DFT results

the Σ19 (532)[-111] symmetric tilt grain boundary in fcc Cu
functional: r2SCAN
remark: not checked against measurements
work of separation: 2.75 J m-2

(102)-twin boundary in the C54 form of TiSi$_2$, cell setting with a < b < c
functional: RPBE
remark: not checked against measurements; the work of separation may be too high; may not be converged
work of separation: 2.59 J m-2

asymmetric Σ9[1$\bar{1}$0](771)/($\bar{5}$$\bar{5}$7) tilt GB of an fcc Ag bicrystal
functional: PBEsol
remark: not checked against measurements; a lower structure may exist
work of separation: 1.72 J m-2

Σ21 (4-21)[11-2] symmetric tilt grain boundary in diamond-cubic C
functional: HSE06
remark: not checked against measurements
work of separation: 6.42 J m-2

Σ3 (112)[1-10] symmetric tilt grain boundary in bcc Nb
functional: RPBE
remark: not checked against measurements
work of separation: 4.19 J m-2

the (332)[1-10] symmetric tilt grain boundary in θ-CuAl2
functional: r2SCAN
remark: not checked against measurements
work of separation: 2.38 J m-2

Σ11 (113) twin boundary in B20 CoSi
functional: r2SCAN
remark: not checked against measurements; r2SCAN probably overstates its magnetism
work of separation: 3.35 J m-2

rutile SnO$_2$ (301)[010] symmetric tilt grain boundary
functional: r2SCAN
remark: not checked against measurements
work of separation: 3.07 J m-2

the Σ33 (225)[1-10] symmetric tilt grain boundary in diamond-cubic Si
functional: PBEsol
remark: not checked against measurements
work of separation: 2.41 J m-2

Σ59 (553)[1-10] symmetric tilt grain boundary in diamond-cubic Ge
functional: r2SCAN
remark: not checked against measurements; may depend on the cell's size
work of separation: 2.12 J m-2

(11$\bar{1}$)/($\bar{1}$$\bar{1}$5)[1$\bar{1}$0] asymmetric tilt CSL boundary (Σ = 3) in B1-phase ZrN
functional: PBEsol
remark: not checked against measurements; a lower structure may exist
work of separation: 2.84 J m-2

the Σ9 (111)/(-1-15)[1-10] asymmetric tilt grain boundary in fluorite CoSi2
functional: r2SCAN
remark: not checked against measurements; may include another fault beside the boundary; a lower structure may exist
work of separation: 3.08 J m-2

Σ61 (650)[001] symmetric tilt grain boundary in fcc Rh
functional: RPBE
remark: not checked against measurements; a lower structure may exist; may depend on the cell's size
work of separation: 3.52 J m-2

(30$\bar{3}$5)[1$\bar{2}$10] symmetric tilt grain boundary in hcp Ru
functional: PBEsol
remark: not checked against measurements
work of separation: 5.49 J m-2

C11b WSi$_2$ (314) twin boundary
functional: RPBE
remark: not checked against measurements
work of separation: 2.64 J m-2

Σ3 (111)[1-10] symmetric tilt grain boundary in CsCl-type IrAl
functional: PBEsol
remark: not checked against measurements
work of separation: 3.76 J m-2

Σ19 (331)[1$\bar{1}$0] symmetric tilt grain boundary in fcc Al
functional: PBEsol
remark: not checked against measurements
work of separation: 1.75 J m-2

CsCl-type RuAl(110) with 3.2 N/nm² at its interface with another CsCl-type RuAl(110), stacking from bottom to top, close-packed rows parallel
functional: PBEsol
remark: the same calculation in r2SCAN missed its lab check; an idealized interface; a lower structure may exist
work of separation for the easiest cleavage plane: 4.36 J m-2

Σ17 (410)[001] symmetric tilt grain boundary in rutile TiO2
functional: HSE06
remark: not checked against measurements; may depend on the cell's size
work of separation: 0.68 J m-2

bcc W(110)/W(110) interface with 45.8 × 10¹⁴ O atoms/cm² between the two sides, stacking from bottom to top, close-packed rows parallel
functional: r2SCAN
remark: this method missed its lab check; an idealized interface; the parted faces rebuild; a small or negative work is unsure; it has moments that may be an artifact; a lower structure may exist
work of separation for the easiest cleavage plane: 0.11 J m-2

Σ3 (110) twist grain boundary in bcc Ta
functional: RPBE
remark: not checked against measurements
work of separation: 4.20 J m-2

(102)[010] STGB in C11b MoSi$_2$
functional: RPBE
remark: not checked against measurements; a lower structure may exist
work of separation: 2.36 J m-2

the (10-11)[1-210] symmetric tilt grain boundary in AlB2-type TiB2
functional: RPBE
remark: not checked against measurements
work of separation: 3.01 J m-2

(10$\bar{1}$1)[1$\bar{2}$10] symmetric tilt grain boundary in hcp Os
functional: RPBE
remark: not checked against measurements
work of separation: 5.80 J m-2